First-principles data

[PBE0] monoclinic HfO2 (P2_1/c), Ta(Hf)-S(O) pair (remark: some electrons of S_O–Ta_Hf(-2) may be the host's own; a level of S_O–Ta_Hf may be missing): association energy for (S(O)-Ta(Hf))^{2-} formed from S(O)^{-} + Ta(Hf)^{-} (energy cost of separating the pair) = 0.63 eV